1. Cs2PdF6 (P-3m1): r²SCAN lattice parameter a 6.193 Å, density 4.844 g/cm³, avg. NN distance rNN 2.191 Å, shortest F–neighbor distance in the first coordination shell 1.923 Å, distance from F to its farthest first-shell neighbor 1.923 Å
2. Y2Cu3In (Cm): GGA-PBEsol minimum optical phonon frequency ω_min at the Γ point (imaginary modes negative) 87.81 1/cm, dimensionless electron–phonon coupling λel-ph 0.603, electron MFP at 300 K 3.335 nm
3. Be4Te3O (P-43m): SevenNet-0 (machine-learned potential) (remark: without LO-TO splitting) highest phonon wavenumber at q = 0 (without LO–TO splitting) 686 1/cm
4. CaCdAg4 (F-43m): r2SCAN-L formation energy per atom -0.18 eV/atom
5. AlTe (Fm-3m): HSE06+D3(BJ) density of states N(E) averaged over approximately EF ± 0.2 eV 0.386 states/eV per atom, average Fermi velocity 11.14 10⁵ m/s
6. Ti2S2SeTe (P3m1): rVV10 density of states N(E) averaged over approximately EF ± 0.2 eV 0.369 states/eV per atom
7. HfTaNiSi3 (Amm2): PBEsol+DMFT largest persistent d-electron local moment in the paramagnet 0.066 Bohr magnetons, largest instantaneous d-shell moment m_inst 1.030 Bohr magnetons, ratio of the quasiparticle effective mass to the band mass 1.099
8. Ta2CrMn (P4/mmm): HSE formation energy per atom 0.41 eV/atom
9. TaV2MoP4 (Pmm2): GGA-PBEsol minimum optical phonon frequency ω_min at the Γ point (imaginary modes negative) 83.46 1/cm, dimensionless electron–phonon coupling λel-ph 0.223, electron MFP at 300 K 7.102 nm
10. Mg2CdHg2Te5 (R3m): GGA-PBEsol minimum optical phonon frequency ω_min at the Γ point (imaginary modes negative) 17.37 1/cm
11. LaRhPb3 (I4mm): r2SCAN+rVV10+SOC formation energy per atom -0.46 eV/atom
12. MgCdNb2S7 (C2): optB86b-vdW electron band mass 0.45 m0